First-principles data

With r²SCAN, we obtain for an O atom (bonded to 2 In and 2 Zn; 3.12 Å from the defect) at an O vacancy with one H 2.0 Å away (charge -1; as H on metal; the missing O was bonded to 1 In, 1 Ga and 1 Zn; the metals nearest to the vacant site are Zn at 1.6 Å, Ga at 1.7 Å, In at 2.3 Å, Zn at 3.4 Å and In at 3.4 Å) in amorphous In-Ga-Zn-O (In:Ga:Zn = 5:1:6) (remark: such values missed their lab check; a learned potential made the glass; it may ionize in a larger cell; metals trap two of the electrons, and in HSE06 such forms are almost never as stable as charge +1) a quadrupole coupling C_Q of ¹⁷O of 3.21 MHz and a field-gradient asymmetry η of 0.36.
With RPBE-D3(0) on r2SCAN+rVV10 geometries, we obtain for one O2 molecule on a suspended 1H-MoS2 monolayer with a nanopore of one ring, three Mo and three S columns missing (remark: r2SCAN+rVV10 missed its lab check on the few such cases measured; the empty sheet may be in a higher spin state; one such state, which may not be the lowest) an energy relative to the free gas (dissociated and chemisorbed) of -6.37 eV.
Calculations on the product complex for the gas-phase protonolysis reaction Ni(CH2CHCH2)2 + HI → Ni(CH2CHCH2)I + CH3CHCH2 (multiplicity = 1) with ωB97M-V//ωB97X-D3(BJ) (remark: not checked against measurements) yield an enthalpy at 298 K relative to the separated reactants of -136.1 kJ/mol.
Calculations on the S–S complex (S_Si–S_Si) in diamond cubic Si (Fd-3m) (charge +1, spin 1/2, about D3d symmetry, nucleus: Si with 4 Si at 2.35 to 2.36 Å, 4.51 Å from the atom with the most spin, mean of 6 alike) with r2SCAN on HSE06 geometries (remark: probably depends on the cell's size; sensitive to the k-mesh) yield a net spin on the atom (in its Voronoi cell) of 0.001 electrons.
Calculations on the B–Ga complex (B_Ga–Ga_As) in zinc-blende GaAs (charge +1, spin 1/2, about Cs symmetry, nucleus: Ga with 4 As at 2.45 to 2.48 Å, 6.08 Å from the atom with the most spin, mean of 2 alike) with HSE06 (remark: probably depends on the cell's size) yield a net spin on the atom (in its Voronoi cell) of 0.014 electrons, a net s spin on the atom (in its PAW sphere) of 0.001 electrons, a net p spin on the atom (in its PAW sphere) of 0.010 electrons and a net d spin on the atom (in its PAW sphere) of 0.002 electrons.
With HSE06 on r2SCAN geometries, we obtain for interstitially incorporated Nb in amorphous Si3N4 (electron chemical potential at midgap) (remark: not checked against measurements; a learned potential made the glass; the guest binds to a flaw of the glass in some cells) a most stable charge state of 1 e.
Calculations on the surface reaction HI_ad → H_ad + I_ad on Ru(0001) in the presence of 6.9 preadsorbed Cl per nm² (slab area 1.02 × 10⁻¹⁴ cm² per cell) with rev-vdW-DF2 (remark: this method missed its lab check on clean surfaces' barriers) yield an activation barrier from the adsorbed reactant of 0.18 eV and a reverse activation barrier from the separately adsorbed products of 1.42 eV.
Calculations on the H3PO4-promoted aqueous-phase hydrolysis of the Si-O linkage in the SiF3-OSiF3 cluster representing SiO2 (explicit solvation by 3 further H2O, 1 mol dm⁻³ etchant, by an associative mechanism) with ωB97M-V/SMD//B3LYP-D4 (remark: this method missed its lab check) yield a gas-phase electronic part of the Gibbs energy barrier at 25 °C of 4.6 kJ/mol, a continuum solvation part of the Gibbs energy barrier at 25 °C of -34.9 kJ/mol, a zero-point part of the Gibbs energy barrier at 25 °C of 3.5 kJ/mol, a thermal enthalpy part of the Gibbs energy barrier at 25 °C of 2.1 kJ/mol and an entropic (-TΔS) part of the Gibbs energy barrier at 25 °C of 54.5 kJ/mol.
Calculations on As-site H in luzonite-type Ga0.75Al0.25As (alloy with ordered site occupancies) with DD-RSH-CAM (remark: a further charge may be stable) yield a highest stable charge of 2 e and a lowest stable charge of -2 e.
Calculations on the gas-phase dissociative electron attachment e⁻ + Hf(OMe)4(OMe2) → Hf(OMe)3(OMe2) + OCH3⁻ with ωB97M-V//ωB97X-D3(BJ) (remark: not checked against measurements) yield a thermochemical threshold energy at 0 K of 3.69 eV.
Calculations on the transition state for the gas-phase ligand-exchange reaction MoO2Br2 + In(CH3)3 → MoO2(CH3)Br + In(CH3)2Br (on the singlet potential energy surface) with ωB97X-D3(BJ) yield a magnitude of the imaginary frequency of 64 cm-1, a O-In distance (additional bond between the two reactants) of 2.41 Å, a O-In Mayer bond order (additional bond between the two reactants) of 0.14 and a total Hirshfeld charge on the first reactant's atoms of 0.10 e.
With PBEsol, we obtain for the band of the Hf-N stretch of NH2 bonded to Hf and N (one mode per cell) at the reacting site after the step O-HfCl3* + N2H4 → O-HfCl2(NHNH2)* + HCl (earlier: HfCl4 binds at O-H and loses Cl as HCl) on α-cristobalite SiO2(101) with 4.9 single silanols per nm² (1.6 nm² cell) (remark: such values missed their lab check in r2SCAN+rVV10; another conformer than in r2SCAN+rVV10; the product may have lower forms; less sure, as it couples to atoms that were held) a harmonic wavenumber of 358 cm-1.
With rev-vdW-DF2, we obtain for an ordered monolayer of the carboxylic acid C19H38O2 (R-COOH → RCOO* + ½ H2, R = octadecyl) on bare CoSi2(111), ending in a Si-Co-Si trilayer (4.1 molecules per square nanometre, with 2 in the computational cell) a number of gauche bonds in the tails of 0 per cell, a mean number of bonds to the surface of 2 per molecule, a mean bond length from the molecule's O to the surface's Si of 1.84 Å and a bond length from the molecule's O to the surface's Co of 2.00 Å.
Calculations on interstitial O in amorphous InGaZnO4 of low density (4.75 g/cm³) (at a site where it rests at charge 0 as a peroxide ion, with O bonded to Ga at 1.90 Å, In at 2.28 Å, and O bonded to Zn at 2.15 Å, In at 2.25 Å, In at 2.26 Å) with HSE06 (relaxed in HSE06) (remark: a learned potential made the glass; not checked against measurements, and a related check on crystals missed; one site in one model; includes a lasting rearrangement of the glass) yield a transition level above valence band (0/-2) of 1.29 eV.
With r²SCAN, we obtain for La-site Cr in hexagonal La2O3 (P-3m1) (total spin moment of 0 μB in the +3 charge state and 1 μB in the +2 charge state) (remark: such barriers missed their lab check, and real ones can be far lower) a Marcus capture barrier (electron capture at charge +3) of 1.60 eV.
With ωB97X-D3(BJ), we obtain for gaseous Pd(MeCp)(allyl) (name: (allyl)(methylcyclopentadienyl)palladium) a Hirshfeld charge on the Pd atom of 0.60 e, a Hirshfeld charge on the methylcyclopentadienyl ligand of -0.38 e and a Hirshfeld charge on the allyl ligand of -0.23 e.
With r²SCAN, we obtain for an O atom (bonded to 1 In and 2 Ga; 2.66 Å from the defect) at interstitial H (charge -1; as H on metal; nearest metals Ga at 1.5 Å, In at 2.2 Å, Ga at 2.7 Å, Ga at 3.1 Å and Ga at 3.2 Å) in amorphous In-Ga oxide (In:Ga = 1:5) (remark: not checked against measurements; a learned potential made the glass; usually not the lowest form at this charge; without the cell's charged background, about 0.2 eV higher per unit of positive charge; with the core hole its sign may differ) an initial-state O 1s binding-energy shift (relative to its element's mean in the defect-free film) of -0.69 eV and an initial-state O 1s binding-energy shift (relative to the same atom without the defect) of -0.12 eV.
Calculations on the reaction Ti(N(CH3)2)2Cl2* → Ti(N(CH3)2)2Cl* + Cl* on Al-terminated Al3Ti(110) precovered with 8.6 C per nm² (slab area 1.4 × 10⁻¹⁴ cm² per cell) with rev-vdW-DF2 (remark: this method missed its lab check on clean surfaces' barriers; the layer has a lower arrangement that the search missed; the barrier may be too high, as the path starts above the reactants' lowest state; the surface itself rearranges; counts from the reactant's rearranged layer; may include a further rebuilding of the surface; the barrier may be too low, as DFT didn't follow the whole path) yield an energy of the transition state relative to the gas-phase reactant of -3.01 eV and an energy of the transition state less that on the clean surface, both relative to the gas of -1.36 eV.
With r2SCAN with half a core hole, we obtain for an O atom (neighbours In at 2.12 Å (which has 6 O), In at 2.14 Å (6 O), In at 2.16 Å (5 O)) in amorphous In2O3 (melt-quench model no. 6, without defects, 1 eV smearing, energy calibration from the experimental ZnO peak position) (remark: such values missed their lab check; a learned potential made the glass) an onset of the O K-edge absorption (where the cross-section reaches 0.25 Mb) of 531.13 eV, a centroid of the O K-edge absorption (over 528 to 548 eV) of 537.99 eV, a peak energy of the O K-edge absorption (1st of 2 peaks) of 533.2 eV and a peak energy of the O K-edge absorption (2nd of 2 peaks) of 538.2 eV.
With r2SCAN+rVV10, we obtain for the reaction I* + H* → HI(g) (recombinative desorption) at neighbouring atoms of two dimers in one row (Si-I and Ge-H) on otherwise clean Si(001)-(2×1) (simulation box cross-sectional area: 2.36 nm2) (remark: not checked against measurements; a state with two lone dangling bonds may have a lower, spin-polarized form) a reaction energy (to the separated products) of 2.46 eV.
With r²SCAN, we obtain for C substituting for Si at the coincidence interface of tetragonal MoSi2(110) with Si-terminated 3C-SiC(111) (one solute atom per 0.71 nm², matched at 4:9 surface cells, rotated by 0.1°, SiC strained by -2% and -2.3%) (remark: not checked against measurements; an idealized interface, with no sites tried inside the SiC; a lower, rearranged form isn't counted; includes a transfer of charge that parted faces wouldn't have) a free-surface segregation energy from a substitutional site in bulk MoSi2 (negative if bound) (solute on the SiC fracture surface) of -2.37 eV.
With r2SCAN + one-dimensional multiphonon theory with HSE06 coupling, we obtain for an interstitial H atom in cuprite (Cu2O) (total magnetization (μB): 0 for q = +1, 1 for q = 0, metastable minimum for q = +1) (remark: other routes probably dominate; depends on where the coupling is taken; such values missed their lab check badly, and real capture can be far faster) a direct multiphonon capture cross-section at 300 K (hole capture at charge 0) of 1.6e-17 cm².
With r2SCAN + T-matrix and Boltzmann transport, we obtain for Ga-site Li in wurtzite GaN (P63mc) (neutral defect with 2 unpaired electrons, directionally averaged) (remark: this method missed its lab check; leaves out scattering by the defect's spin or reorientation; the change in the bonds probably reaches beyond the atoms calculated; sensitive to a small gap between the defect's levels) a threshold defect concentration (lowering the lattice thermal conductivity at 300 K by 10%) of 3.5e+18 cm⁻³ and a threshold defect concentration (lowering the lattice thermal conductivity at 300 K by 50%) of 5e+19 cm⁻³.
With DD-r2SCAN, we obtain for the Ge–Mg complex (Ge_C–Mg_C) in diamond (C) (total spin moment of 0 μB in the 0 charge state and 1 μB in the -1 charge state) (remark: it has rearranged away from the named sites) a mass-weighted displacement ΔQ between the charge states (0/-1) of 2.08 amu^½ Å and a largest displacement of an atom between the charge states (0/-1) of 0.36 Å.